{"formula": "Zr₂NbN₃", "sg": "Cmcm", "xc": "PET-OMat-S (machine-learned potential)", "atomic volume [A^3/atom]": 11.8}